Computed values

With PBEsol on HSE06 geometries, we obtain for a F atom occupying an O lattice site adjacent to a W atom occupying a Hf lattice site in HZO (HfZrO4) in #7 (polar orthorhombic phase, Hf and Zr in alternate (001) planes, charge 0, spin 3/2, on the O site with 2 Hf and 1 Zr at a mean 2.11 Å, about C1 symmetry, nucleus: W with 5 O at 2.04 to 2.16 Å and 1 F at 2.20 Å, part of the defect and with the most spin) a Voronoi atomic spin population ρ of 1.997 electrons.